Simulation summary

[DSH] RbBr (space group R3m): calculated energy gap = 7.5 eV [experiment: RbBr (NaCl structure, Fm-3m): band gap = 7.2 eV]
[AM05] monoclinic ZrO2 (space group P21/c), Ge substituting for O (3-fold site), 1 in 16 (remark: doubtful: it includes the strain energy of another functional's geometry): ΔE_sub = 9.1 eV
[DFT-PBEsol] (10-10) SrMgAl4 surface (space group P6/mmm), 16.1 Å film: electronic density of states near the Fermi level (within about 0.2 eV) = 0.636 states/eV per atom
[DFT-r2SCAN] (100) ScNbSi surface (space group I4/mmm), 3.8 Å film: avg. NN distance r_NN = 2.627 Å, separation of the film's two opposite outermost atomic planes = 2.241 Å, shortest interatomic contact = 2.602 Å
[DFT-r2SCAN] ordered In0.25Al0.75P (space group P-4m2), Sn substituting for Al (Sn_Al) (site 1 of 2), 1 in 12 (remark: doubtful): ΔE_sub = 2.3 eV
[DFT-r2SCAN] Ba2Au4Zn3Ga (space group P-4m2), neutral H in an interstitial position (H_i), 30-atom cell: maximum host-atom displacement = 0.200 Å
[DFT (LDA)] CrZn3Ir5 (space group Imm2): electronic density of states near the Fermi level (within about 0.4 eV) = 0.779 states/eV per atom, spin polarization near the Fermi level = 18.83 %, largest local spin magnetic moment μ_spin = 1.467 Bohr magnetons
[r2SCAN+rVV10] (010) MnPt2Zn8 surface (space group Immm), 7.0 Å film (remark: not the ground state): calculated energy gap = 0.0 eV
[DFT (LDA)] (101) MgSc4Al5 surface (space group P4/mmm), 9.3 Å film (remark: doubtful: it includes the strain energy of another functional's geometry): surface formation energy = 1.6 J m⁻²
[r2SCAN+SOC] AuCu5Sn5Bi (space group P1): electronic density of states near the Fermi level (within about 0.4 eV) = 0.361 states/eV per atom
[DFT-HSE06] Sr5Ag3 (space group Fmmm), neutral Sr vacancy (V_Sr) (4-fold site), 32-atom cell, Sr-rich (remark: doubtful: it includes the strain energy of another functional's geometry): energy of formation = 0.7 eV
[SevenNet-0 (machine-learned potential)] BaPdZn2 (space group Cmcm), Pt substituting for Pd (Pt_Pd), 1 in 8 (remark: doubtful: it relaxed to a cell whose proportions differ from the given one's by over 8%): ΔE_sub = -0.4 eV
[DFT-HSE06] TiMo7 (space group P4/mmm), neutral Mo vacancy (V_Mo) (site 3 of 4), 32-atom cell, Mo-rich (remark: doubtful: it includes the strain energy of another functional's geometry): energy of formation = 4.5 eV
[DFT-PBEsol] Ba3SrSnS5 (space group Cm): median optical transition energy = 4.433 eV
[DFT-PBEsol] Ge5Si2C (space group Cmm2), neutral Si vacancy, 32-atom cell, from the pure elements: energy of formation = 1.6 eV
[HSE12s] PtB (space group Fmmm): electronic density of states near the Fermi level (within about 0.4 eV) = 0.092 states/eV per atom